With r²SCAN, we obtain for an As substitutional on O in ZnInGaO₄ (indium gallium zinc oxide) in R3m, no. 160 (uncharged defect, 1 unpaired electron, oxygen position with 1 Ga and 3 Zn in the first shell, ordered lattice) a separation between arsenic and its 3rd closest neighbouring zinc atom of 2.38 angstrom and an As–Zn bond-stretching force constant k (3rd closest Zn atom) of 4.7 eV/Å².